Computed values

We ran r2SCAN on the (110) surface of Gd7HfV7SiO32 (Fmm2) and found that its surface energy σ is 2.26 J m⁻².
When the (1 1 1) facet of monoclinic CsF8Ga4H3O4 (Cm) is calculated with r2SCAN, the surface energy σ is 0.51 J m⁻².
When tetragonal S5Si2Sr (I-42d) is calculated with r2SCAN, the total magnetic moment per atom is 0.00 μ_B/atom.
We ran r2SCAN+rVV10 on trigonal ClF2Pr (P-3m1) and found that its incompressibility is 45 GPa.
When rhombohedral AsSn2Te (R-3m) is calculated with r2SCAN+rVV10, the volumetric mass density is 6.45 g cm⁻³, the energy relative to the most stable decomposition products is 28 meV atom⁻¹, the cohesive energy of the solid is 3.28 eV per atom and the total density of states (TDOS) at E_F is 0.34 per eV per atom.
We ran RPBE on the (0001) facet of trigonal Mg-Pd-Au compound MgPd5Au6 (P-3m1) (slab: large) and found that its adsorption energy of atomic hydrogen at the GGA-RPBE level is 0.05 eV, its energy of adsorption of CO (GGA-RPBE) is -0.83 eV and its difference in adsorption energy (H minus CO) calculated with the RPBE functional is 0.88 eV.
We ran the study of adsorption in HSE06 (starting from r2SCAN's structures) on the (0001) facet of trigonal B20CaMo4Sn3Zr8 (P-3m1) and found that its ΔE_H* (HSE06) is 0.57 eV, its E_ads of CO (HSE06) is -0.42 eV and its atomic hydrogen adsorption energy minus CO adsorption energy with the HSE06 hybrid functional is 0.99 eV.
When a neutral Zn vacancy in trigonal Bi2S5Sb4Se2Te4Zn2 (P-3m1) (Zn-rich) is calculated with r2SCAN+rVV10, the formation energy is 3.08 eV.
We ran r2SCAN+rVV10 on monoclinic GaN11P6 (Cm) and found that its incompressibility is 187 GPa.
When monoclinic KCu3WS4 (potassium copper tungsten sulfide) (P2) is calculated with r2SCAN, the total magnetic moment per atom is 0.00 μ_B/atom.
We ran PBE0 on orthorhombic LaNdO3 (lanthanum neodymium oxide) (Pna2_1) (remark: 4f moments left out) and found that its total magnetic moment per atom is 0.00 μ_B/atom.
We ran RPBE on the (0 0 1) facet of monoclinic CdIn35Bi35O (cadmium indium bismuth oxide) (Pm) and found that its adsorption energy of atomic hydrogen at the GGA-RPBE level is -0.56 eV.
When tetragonal PrIrGe (praseodymium iridium germanide) (P4/nmm) (face: (0 0 1)) is calculated with r2SCAN, the average surface energy γ_avg of the Wulff particle is 0.85 J m⁻², the fraction of the Wulff shape covered by the predominant {hkl} family is 47 %, the flatness of the equilibrium crystal shape is 2.17, the elongation of the Wulff polyhedron is 1, the sphericity (Wulff construction) is 0.83 and the 5 nm particle formation energy is -0.692 eV per atom.
When a neutral Cd vacancy in tetragonal TiCdAl2As4 (titanium cadmium aluminum arsenide) (I-4) is calculated with r2SCAN, the change in net magnetic moment per vacancy is 2 Bohr magnetons.
When the (1 1 2) facet of monoclinic Ca5V2O10 (calcium vanadium oxide) (P2_1/c) is calculated with r2SCAN+U, the surface energy σ is 0.73 J m⁻².
When tetragonal Pd-Pb-Bi compound Pd3Pb3Bi4 (I422) is calculated with r2SCAN+rVV10, the ΔE_f is -0.17 eV per atom.
We ran r2SCAN on Sc5ON4 (I4/m) and found that its incompressibility is 210 GPa.
When the (3 3 1) facet of Heusler Pd2SnTi is calculated with r2SCAN, the surface energy σ is 1.42 J m⁻².
We ran r2SCAN on the (0001) facet of hexagonal Li-Ni-Sn compound LiNi5Sn3 (P6_3/mcm) (no spin) and found that its surface energy σ is 1.06 J m⁻².
We ran HSE06 on tetragonal Ba3Cl2In2O5 (I4/mmm) and found that its calculated E_g is 2.92 eV.
We ran r2SCAN on the (0 1 0) facet of monoclinic Ba3KN8Ta3Zn (P2_1/c) and found that its surface energy σ is 1.15 J m⁻².
We ran r2SCAN+rVV10 on monoclinic Ba4InN2 (barium indium nitride) (C2/m) and found that its incompressibility is 24 GPa.
When the (01-15) surface of Au2AlO2 (R-3m) is calculated with r2SCAN, the surface energy σ is 1.28 J m⁻².
We ran r2SCAN on tetragonal Co-Ir-Pt compound Co2IrPt2 (I4/mmm) and found that its ΔE_f is -0.04 eV per atom.
We ran r2SCAN on La3Th2N4H (Immm) and found that its γ (most stable face and termination) is 0.79 J m⁻².
When the (0001) facet of trigonal Au4Bi6C9Zr12 (P31m) is calculated with r2SCAN, the surface energy σ is 0.08 J m⁻².
We ran r2SCAN+U on tetragonal CrMg24O32V3Zn4 (I4/mmm) and found that its mean atomic volume is 9.5 Å³ per atom.
When orthorhombic O9Si4Sr (Pbcm) is calculated with r2SCAN, the volumetric mass density is 2.92 g cm⁻³, the energy relative to the most stable decomposition products is 40 meV atom⁻¹ and the cohesive energy of the solid is 6.36 eV per atom.
When tetragonal Ge15PoSb32Zn16 (P-4) is calculated with HSEsol, the ΔE_f is -0.02 eV per atom.
When Cu7Mn4InGe4Se16 (P1) is calculated with HSE06, the mean atomic volume is 23.7 Å³ per atom.
We ran r2SCAN on the (1 1 0) facet of orthorhombic As4Be3Ga4Te4Zn (P222_1) and found that its surface energy σ is 0.50 J m⁻².
We ran r2SCAN+rVV10 on the (001) surface of Cd4(SH)S3Cl (P21/m) and found that its ionization energy (IE) calculated with a semilocal XC functional is 6.26 eV and its electron affinity χ from a semilocal functional is 4.31 eV.